r2SCAN (VASP, on a learned potential's structure, coarse mesh) predicts that a Σ3(110) twist grain boundary in Cu has a grain-boundary energy γ_GB of 0.893 J m⁻².